Simulation summary

Sc2SnO in P3121 | r²SCAN | mean atomic volume 20.9 Å^3/atom
BeAlB3O7 in C2221 | HSE | mean atomic volume 7.3 Å^3/atom